DFT results

Q: What does DFT-PBEsol give for ordered CuGa0.5Al0.5O2 [P-3m1]?
A: The min. optical phonon freq. at Γ (imag. as negative) is 60.99 cm⁻¹ and the average high-frequency dielectric constant is 5.787.